First-principles data

When triclinic KAcSn2Cl8 (P-1) is calculated with r2SCAN+rVV10, the tin 5s band centre (filled states only, valence band top at zero) is -4.06 eV, the Sn 5p electron count per atom (filled states) is 1.4, the Cl 3p electron count per atom (filled states) is 5.5 and the chlorine 3p band centre (filled states only, valence band top at zero) is -2.06 eV.
When RbAg2(CO3)2 (P-1) is calculated with r2SCAN, the Drude plasma energy ħΩ_p is 1.44 eV, the rms electron group velocity at EF is 2.44 ×10⁵ m/s, the ρ0λ product is 58.4 ×10⁻¹⁶ Ω m², the minimum plasma frequency is 0.11 eV, the maximum plasma frequency is 2.46 eV and the figure of merit ρλ along the optimal transport axis is 20.0 ×10⁻¹⁶ Ω m².
When monoclinic TlMnF4·H2O (C2/c) is calculated with r2SCAN+U, the electron mass parallel to the b-axis is 2.5 m_0, the effective electron mass at 16° to the a* axis is 3.8 m_0 and the electron effective mass at 16° from the c axis is 6.9 m_0.
When cubic CsUSe3 (Pm-3m) is calculated with HSE06, the calculated E_gap is 1.02 eV.
When Mg9Ge5 (R-3) is calculated with r2SCAN shifted to the HSE06 gap, the calculated absorption onset relative to the band gap is 0.54 eV, the absorption threshold for vertical transitions at α = 10 μm⁻¹ is 1.18 eV, the direct optical absorption coefficient α at λ = 589 nm is 69 per μm and the ideal solar conversion efficiency of a 0.5 micron thick PV cell without phonon-assisted absorption is 5.8 %.
When Fe2TaTe3 (P21/m) is calculated with r2SCAN+rVV10, the total magnetic moment per atom is 0.79 μ_B/atom.
We ran r2SCAN on tetragonal Mg5NiCu4 (P4/mmm) and found that its DOS at EF is 0.35 per eV per atom.
We ran HSE06 on Na6InF12 (R-3) and found that its calculated E_gap is 3.11 eV.
When tetragonal Y4Ga2C (I4/mmm) is calculated with r2SCAN, the L* is 76, the a* value is 3, the CIELAB b* is 2 and the C*ab is 4.
We ran r2SCAN+U on orthorhombic NpAmO3 (Pnma) and found that its Am 5f electron count per atom (filled states) is 6.7, its americium 5f band centre (filled states only, valence band top at zero) is -0.29 eV, its O 2p electron count per atom (filled states) is 4.7 and its oxygen 2p band centre (filled states only, valence band top at zero) is -4.97 eV.
We ran r2SCAN on tetragonal Au4InSnSb2 (I4/mmm) and found that its elastic shear modulus is 14.1 GPa, its Young modulus is 40.1 GPa, its ν is 0.42, its density is 11.4 g/cm3, its B is 84.1 GPa and its elastic anisotropy (universal index) is 36.
When tetragonal CuFeCrSe4 (P4122) is calculated with r2SCAN, the 3d-projected local density of states at the Fermi level per eV per copper atom is 0.13, the 3d-projected local density of states at the Fermi level per eV per iron atom is 0.40, the 3d-projected local density of states at the Fermi level per eV per chromium atom is 0.083 and the 4p-projected local density of states at the Fermi level per eV per selenium atom is 0.20.